orthorhombic SmP3O9 [C2221, No. 20] was studied in r²SCAN+rVV10, where its calculated density equals 3.82 g cm⁻³ and its E_hull (compound itself excluded from the hull) equals -8 meV atom⁻¹.

Within the bands' velocities (r²SCAN, with PBEsol's spin-orbit correction), Hf2ZrC3 [P-3m1] is found to have a Drude plasma energy at the r2SCAN level, with any correction for the spin-orbit interaction of 3.33 eV.

tetragonal Ga2GeSe [I-42d, No. 122] was studied in r²SCANh, where its V/N equals 23.6 Å³ per atom.

Within AMSET (on r²SCAN's bands), orthorhombic SbAsSe3 [Pnma, No. 62] is found to have a photodiode electron mobility μ_n of 191.9 cm²/(V s) and a μ_p in the photodiode of 39.5 cm²/(V s).

tetragonal Mn2Al intermetallic [I4/mmm, No. 139] was studied in r²SCAN+rVV10, where its formation energy equals -0.20 eV atom⁻¹.

Within a photodiode's simulation (drift-diffusion, with HSE06's gap and AMSET on r²SCAN's bands), orthorhombic Ag2GeS3 [Cmc21, No. 36] is found to have a photodiode cut-off frequency of 8.37 GHz, a η × f_3dB of 8.37 GHz, a photocurrent density at saturation of 480.6 A/cm² and a QE at 355 nm of 100 %.

Within r²SCANh, Mg2Si2As3P [C2] is found to have a static dielectric constant κ of 10.2.

tetragonal gadolinium tin telluride GdSnTe [P4/nmm, No. 129] was studied in r²SCAN+rVV10, where its thermal-conductivity-weighted median phonon mean free path at 300 K from r2SCAN BTE calculations equals 17.4 nm and its 4ph scattering rate Γ_4ph normalised by the total rate for heat-carrying modes at 300 K (BTE with r2SCAN force constants) equals 17.0 %.